Simulation summary

[rev-vdW-DF2] single ruthenium atom substituted into the palladium lattice 1.9 Å beneath the (100) face: height of Ru above the clean surface's top atoms = -1.93 Å, displacement of Ru from the lattice site = 0.00 Å, distance from Ru to the nearest Pd = 2.71 Å, Bader charge of Ru = 0.36 e, largest displacement of a host atom = 0.04 Å
[rev-vdW-DF2] Ru substituting for one Si atom at a depth of 1.9 Å in Co/Si-terminated CoSi₂(110): height of Ru above the clean surface's top atoms = -1.80 Å, displacement of Ru from the lattice site = 0.07 Å, distance from Ru to the nearest Co = 2.33 Å, distance from Ru to the nearest Si = 2.61 Å, Bader charge of Ru = -0.14 e, largest displacement of a host atom = 0.10 Å
[rev-vdW-DF2] Ru in place of one Ti atom 5.1 Å below the Si/Ti-terminated Ti5Si3(0001) surface: height of Ru above the clean surface's top atoms = -5.10 Å, displacement of Ru from the lattice site = 0.22 Å, distance from Ru to the nearest Si = 2.47 Å, Bader charge of Ru = -0.87 e, largest displacement of a host atom = 0.12 Å
[rev-vdW-DF2] one ruthenium atom incorporated on the niobium sublattice of NbSi₂ at 0.7 Å below the silicon-terminated (101̄2) face: height of Ru above the clean surface's top atoms = -1.00 Å, displacement of Ru from the lattice site = 0.26 Å, distance from Ru to the nearest Si = 2.42 Å, Bader charge of Ru = -0.74 e, largest displacement of a host atom = 0.26 Å
[rev-vdW-DF2] substitutional Ru on one Si site 4.6 Å below the Si-terminated NiSi₂(111) surface, off-site relaxation of Ru: height of Ru above the clean surface's top atoms = -2.31 Å, displacement of Ru from the lattice site = 2.30 Å, distance from Ru to the nearest Si = 2.42 Å, distance from Ru to the nearest Ni = 2.71 Å, Bader charge of Ru = -0.67 e, largest displacement of a host atom = 0.25 Å
[rev-vdW-DF2] Ru in place of one N atom 2.1 Å below the TiN(100) surface, off-site relaxation of Ru: height of Ru above the clean surface's top atoms = -1.14 Å, displacement of Ru from the lattice site = 1.06 Å, distance from Ru to the nearest Ti = 2.19 Å, distance from Ru to the nearest N = 2.26 Å, Bader charge of Ru = -0.86 e, largest displacement of a host atom = 1.16 Å
[rev-vdW-DF2] Ru in place of one Al atom in the top plane of the Al-terminated Al3Ti(110) surface: height of Ru above the clean surface's top atoms = -0.18 Å, displacement of Ru from the lattice site = 0.18 Å, distance from Ru to the nearest Al = 2.47 Å, distance from Ru to the nearest Ti = 2.65 Å, Bader charge of Ru = -2.12 e, largest displacement of a host atom = 0.12 Å
[rev-vdW-DF2] Ru in place of one Ti atom in the top plane of the Si/Ti-terminated C54-TiSi2(131) surface, axis convention a < b < c: height of Ru above the clean surface's top atoms = -0.42 Å, displacement of Ru from the lattice site = 0.38 Å, distance from Ru to the nearest Si = 2.44 Å, distance from Ru to the nearest Ti = 2.82 Å, Bader charge of Ru = -0.83 e, largest displacement of a host atom = 0.22 Å
[rev-vdW-DF2] one ruthenium atom incorporated on the tantalum sublattice of TaSi₂ at 3.3 Å below the silicon-terminated (101̄2) face: height of Ru above the clean surface's top atoms = -3.45 Å, displacement of Ru from the lattice site = 0.17 Å, distance from Ru to the nearest Si = 2.49 Å, Bader charge of Ru = -0.66 e, largest displacement of a host atom = 0.27 Å
[rev-vdW-DF2] single ruthenium atom substituted into the copper lattice 5.4 Å beneath the (100) face: height of Ru above the clean surface's top atoms = -5.34 Å, displacement of Ru from the lattice site = 0.02 Å, distance from Ru to the nearest Cu = 2.56 Å, Bader charge of Ru = -0.22 e, largest displacement of a host atom = 0.06 Å
[rev-vdW-DF2] single ruthenium atom substituted into the molybdenum lattice 4.6 Å beneath the (100) face: height of Ru above the clean surface's top atoms = -4.62 Å, displacement of Ru from the lattice site = 0.02 Å, distance from Ru to the nearest Mo = 2.74 Å, Bader charge of Ru = -0.75 e, largest displacement of a host atom = 0.05 Å
[rev-vdW-DF2] Sc-terminated ScSi(010) with one Sc atom in the surface plane replaced by Ru, axes c < a < b: height of Ru above the clean surface's top atoms = -0.53 Å, displacement of Ru from the lattice site = 0.53 Å, distance from Ru to the nearest Si = 2.53 Å, distance from Ru to the nearest Sc = 2.83 Å, Bader charge of Ru = -0.67 e, largest displacement of a host atom = 0.11 Å